Simulation summary

Q: What does DFT-PBEsol give for A15 V3Ir (Pm-3n) (+2.4% biaxial strain in the (111) plane)?
A: The DOS near EF (about ±0.2 eV) is 0.688 states/eV per atom, the strain energy is 19.00 meV per atom and the average in-plane stress (tensile positive) is 9.304 GPa.

Task: estimate the rMS-RPBEl result for infinite-layer CaCuO₂ (uniaxially strained by +1.5% along [110], zero transverse strain).
Answer: DOS near EF (about ±0.2 eV) 0.180 states/eV per atom, ⟨vF⟩ 6.715 10⁵ m/s, strain energy 2.156 meV per atom and uniaxial stress σ (positive in tension) 4.493 GPa

Task: estimate the DFT (r2SCAN) result for VNbP2 (Pmc21) (on the lattice of VWP2).
Answer: DOS near EF (about ±0.2 eV) 0.396 states/eV per atom

Q: What does r²SCAN+rVV10 give for Au2Si (Fm-3m)?
A: The DOS near EF (about ±0.2 eV) is 0.345 states/eV per atom and the ⟨vF⟩ is 12.20 10⁵ m/s.

Q: What does DFT (r2SCAN) give for MgSr₂Zn (Fm3̄m, no. 225)?
A: The DOS near EF (about ±0.2 eV) is 0.755 states/eV per atom, the ⟨vF⟩ is 5.124 10⁵ m/s, the polarization-averaged intraband plasma energy is 4.258 eV and the orientationally averaged ρλ figure of merit is 15.97 10⁻¹⁶ Ω m².

Task: estimate the vdW-DF3-opt2 result for Co₂Al₂Si (P3̄m1, no. 164) (uniaxially strained by +2% along [0001], zero transverse strain).
Answer: DOS near EF (about ±0.2 eV) 0.607 states/eV per atom, strain energy 4.167 meV per atom and uniaxial stress σ (positive in tension) 5.391 GPa

Task: estimate the rVV10 result for Zr₃TiP₂Te₄ (Pm, no. 6).
Answer: DOS near EF (about ±0.2 eV) 0.453 states/eV per atom, VRH shear modulus G 27.24 GPa, Hill Young's modulus EH 68.23 GPa and Poisson's ratio (Voigt–Reuss–Hill average) 0.252

Task: estimate the DFT-PBEsol result for Mo₃Ru (P4/mmm, no. 123).
Answer: DOS near EF (about ±0.2 eV) 1.162 states/eV per atom, ⟨vF⟩ 3.543 10⁵ m/s, VRH shear modulus G 104.5 GPa, Hill Young's modulus EH 279.6 GPa, C11 415.0 GPa and C12 231.2 GPa

Q: What does DFT-PBEsol give for Pd₂LiSn (Fm3̄m, no. 225)?
A: The DOS near EF (about ±0.2 eV) is 0.397 states/eV per atom and the ⟨vF⟩ is 8.690 10⁵ m/s.

Q: What does DFT-PBEsol give for SrMg₃Ag₂ (P6/mmm, no. 191)?
A: The DOS near EF (about ±0.2 eV) is 0.527 states/eV per atom, the VRH shear modulus G is 21.57 GPa, the Hill Young's modulus EH is 55.70 GPa, the C11 is 66.12 GPa, the C12 is 25.89 GPa and the C13 is 34.34 GPa.

Q: What does DFT-PBEsol give for V₃Mo₂Pd (P4/mmm, no. 123)?
A: The DOS near EF (about ±0.2 eV) is 1.060 states/eV per atom, the VRH shear modulus G is 68.61 GPa, the Hill Young's modulus EH is 186.9 GPa, the C11 is 374.1 GPa, the C12 is 172.9 GPa and the C13 is 142.2 GPa.

Q: What does HSEsol give for Bi2Te3-type indium(III) telluride (under uniaxial strain of -2.4% in the [0001] direction)?
A: The DOS near EF (about ±0.2 eV) is 0.174 states/eV per atom.

Task: estimate the rVV10 result for PtSn (P63/mmc) (on the lattice of TiSn).
Answer: DOS near EF (about ±0.2 eV) 0.440 states/eV per atom and ⟨vF⟩ 8.297 10⁵ m/s

Task: estimate the AM05 result for LuO₃ (Cmcm, no. 63) (+1% (001) biaxial strain).
Answer: DOS near EF (about ±0.2 eV) 1.117 states/eV per atom

Q: What does DFT (r2SCAN) give for Hf₂Ti₂GeSi (P4mm, no. 99)?
A: The DOS near EF (about ±0.2 eV) is 0.769 states/eV per atom.

Task: estimate the DFT (r2SCAN) result for In₃AlSbN₃ (Pmm2, no. 25) (remark: doubtful).
Answer: DOS near EF (about ±0.2 eV) 0.113 states/eV per atom